Calculated properties

rev-vdW-DF2 gives the band of the O-H stretch of hydrogen-bonded OH bonded to Si (one mode per cell) at the reacting site after the step O-H* + (O)2Hf(C5H5)(NMe2)* → (O)3Hf(C5H5)* + HNMe2 (earlier: HfCp(NMe2)3 binds at O-H and loses NMe2 as HNMe2, then the grafted group loses NMe2 as HNMe2 to another O-H) on amorphous SiO2 with 4.1 OH per nm² (1.5 nm² cell) (remark: one small patch, and a learned potential made the glass; the product may have lower forms) a mean internuclear distance r of the bonds taking part in the stretch of 0.980 Å.